| formula | symmetry | system | functional | remark | result | observed |
|---|---|---|---|---|---|---|
| MgRh$_4$NiIn$_2$ | P4/mmm | neutral Ni-on-Mg antisite defect, relative to the pure elements, supercell of 32 atoms | r2SCAN | - | defect formation energy 1.66 eV | - |
| NiAs-type PtSn | - | Zn substitutional on Sn, site fraction 1/24 | r2SCAN | - | mean density of states in a window of roughly ±0.4 eV centred on E$_F$ 0.328 states/eV per atom | - |
| CuHgSI | Pna2$_1$ | - | HSE06 | - | theoretical lowest direct bandgap 1.759 eV | - |
| (101)-oriented Zr$_5$AlPb$_2$ surface | I4/mcm | t$_{film}$ = 12.3 Å | r2SCAN | - | mean density of states in a window of roughly ±0.2 eV centred on E$_F$ 0.952 states/eV per atom | - |
| Cs$_2$IBr$_3$F$_2$ | I4mm | - | HISS | - | theoretical energy band gap 3.65 eV | - |
| Ba$_2$CaUO$_6$ | P2$_1$/c | neutral Ba-on-U antisite defect, 40-atom supercell | DD-r2SCANH | doubtful | theoretical maximum bandgap in the neighbourhood of the Fermi energy 1.666 eV | - |
| RuPt12Pd3 | P4/mmm | Ga substituting for Pt (site 3 of 5), 1 in 24 | HSE06 | doubtful: it includes the strain energy of another functional's geometry | substitutional energy -2.17 eV | - |
| NaAg3HfS4 | P-43m | Hg substituting for Na, 1 in 4 | MACE-MPA-0+D3(BJ) (machine-learned potential) | - | substitutional energy 2.67 eV | - |
| (100)-oriented RhSnTe surface | P2$_1$/c | t$_{film}$ = 11.8 Å | PET-OMAD-S+D3(BJ) (machine-learned potential) | - | E$_{surf}$ 1.23 J/m2 | - |
| Hf$_2$V$_2$C$_3$N | Pmmm | neutral H interstitial, 32-atom supercell | HSE06 | - | mean density of states in a window of roughly ±0.4 eV centred on E$_F$ 0.342 states/eV per atom | - |
| Sr$_2$Ir$_2$O$_7$ | Fd$\bar{3}$m | neutral missing Ir atom, 44-atom supercell | PBEsol | - | mean density of states in a window of roughly ±0.4 eV centred on E$_F$ 0.708 states/eV per atom; electron spin polarization in an energy window around E$_F$ 10.95 %; net μ$_{spin}$ per cell 4.066 μ_B; maximum local spin moment 0.415 μ_B | - |
| MoP | P3m1 | Y substitutional on Mo, site fraction 1/18 | PBEsol | - | mean density of states in a window of roughly ±0.4 eV centred on E$_F$ 0.419 states/eV per atom | - |
| (100)-oriented Cs$_2$AgBiCl$_6$ surface | I4/m | t$_{film}$ = 3.8 Å | PBEsol | - | CBM depth below vacuum 5.07 eV | - |
| Sn$_3$PtS$_4$Se$_4$ | Pm | neutral O interstitial, relative to the pure elements, supercell of 24 atoms | optB88-vdW | doubtful: it includes the strain energy of another functional's geometry | defect formation energy -1.15 eV | - |
| (001)-oriented IrInO$_4$ surface | P2/c | t$_{film}$ = 5.3 Å | SevenNet-l3i5 (machine-learned potential) | - | E$_{surf}$ 0.99 J/m2 | - |
| (10$\bar{1}$0)-oriented ZrCu$_3$ surface | P6$_3$/mmc | t$_{film}$ = 9.7 Å | HISS | doubtful: it includes the strain energy of another functional's geometry | E$_{surf}$ 1.49 J/m2 | - |
| Ge$_2$SeTe | Pmc2$_1$ | sheet, 1-layer-thick film | r2SCAN+rVV10 | doubtful | ionisation energy 4.38 eV | - |
| Sc$_6$CuSe$_2$ | P$\bar{6}$2m | - | PBEsol | - | cell volume per atom 19.1 Å³ per atom | - |
| YV$_6$Sn$_6$ | P6/mmm | Bi substitutional on Sn (6-fold site), site fraction 1/18 | LDA | doubtful: it includes the strain energy of another functional's geometry | substitutional energy 0.70 eV | - |
| (110)-oriented SrPbSe$_2$ surface | P4/mmm | t$_{film}$ = 18.4 Å | vdW-DF3-opt2 | - | ionisation energy 4.52 eV | - |
| Cd2Zn3Se2Te3 | Cm | - | HSE06 | - | closest atom–atom distance 2.478 Å | - |
| TiSn$_2$S$_2$Se$_4$ | C2/m | sheet, 2 monolayers | LDA | - | work function 5.90 eV | - |
| (001)-oriented BiInS$_3$ surface | Pnma | t$_{film}$ = 19.5 Å | PBEsol | - | E$_{surf}$ 0.15 J/m2 | - |
| Y$_6$Lu$_2$O | Fm$\bar{3}$m | - | r2SCAN | - | ρ 5.895 g/cc; mean nearest-neighbour distance 2.663 Å; a 10.04 Å; average nearest-neighbor distance around Lu (CN = 12) 3.553 Å | - |
| Cd$_3$Zn$_3$Te$_2$S$_2$Se$_2$ | Cm | - | r2SCAN | - | cell volume per atom 26.4 Å³ per atom | - |
| In$_4$P$_3$As | - | (11-20) film, approx. thickness: 10 Å, orientation: {110} (parent cubic basis), substitution: N for outermost As | PBEsol+D3(BJ) | - | ionisation energy 5.05 eV | - |
| (100)-oriented Nb$_3$B$_4$ surface | Immm | t$_{film}$ = 6.3 Å | PBEsol | - | work function 4.20 eV | Nb3B4 (Immm): work function 3.88 eV (extrapolated to 0 K from linear high-temperature dependence) |
| CsPb2Cl5 | Immm | (100) surface, 10.8 Å film | r2SCAN | - | ionisation energy 6.37 eV | - |
| Zr$_3$TiAs$_4$ | P3m1 | neutral missing Zr atom (site 2 of 3), 32-atom supercell | r2SCAN+D3(BJ) | - | mean density of states in a window of roughly ±0.4 eV centred on E$_F$ 0.423 states/eV per atom | - |
| Zr3O4 | Fmmm | - | PBEsol | - | mean density of states in a window of roughly ±0.4 eV centred on E$_F$ 0.235 states/eV per atom | - |
| TiAl$_2$ | Pmmn | neutral H interstitial, 24-atom supercell | LDA | - | mean density of states in a window of roughly ±0.4 eV centred on E$_F$ 0.700 states/eV per atom | - |
| Cu$_2$HgSiSeSTe$_2$ | Cm | - | PBEsol | - | cell volume per atom 23.8 Å³ per atom | - |